{"compound": "ordered Sc0.5Al0.5N", "space_group": "C2/m, monoclinic", "method": "HSE06+BSE", "n at 589 nm including e–h interaction": 2.535}
{"compound": "ordered Sr0.75Ca0.25O", "space_group": "Pm-3m, cubic", "method": "HSE06+BSE", "n at 589 nm including e–h interaction": 1.980}
{"compound": "alumina (Al2O3)", "space_group": "C2/m, monoclinic", "measured": "Al2O3 (sapphire, R-3c): refractive index 1.768 (single crystal, at 589.29 nm, 298 K)", "method": "G0W0+BSE", "n at 589 nm including e–h interaction": 1.769}
{"compound": "magnesium metasilicate (MgSiO3)", "space_group": "R32, rhombohedral", "system": "at 6 GPa", "measured": "MgSiO3 (clinoenstatite) at ambient pressure: refractive index 1.654 (at 589 nm, single value for biaxial crystal)", "method": "G0W0+BSE", "n at 589 nm including e–h interaction": 1.735}
{"compound": "t-hafnium oxide", "measured": "HfO2 (phase not stated): refractive index 1.95 (infrared)", "method": "HSE06+BSE", "n at 589 nm including e–h interaction": 2.248}
{"compound": "ScGaAl2N4", "space_group": "Pm, monoclinic", "system": "-1.5% biaxial strain in the (100) plane", "method": "HSE06+BSE", "n at 589 nm including e–h interaction": 2.423}
{"compound": "Ga4AlBN6", "space_group": "R3, rhombohedral", "system": "at 4 GPa", "method": "HSE06+BSE", "n at 589 nm including e–h interaction": 2.377}
{"compound": "Ca2ThS4", "space_group": "Cmmm, orthorhombic", "system": "-4.5% uniaxial strain along [001]", "method": "HSE06+BSE", "n at 589 nm including e–h interaction": 2.456}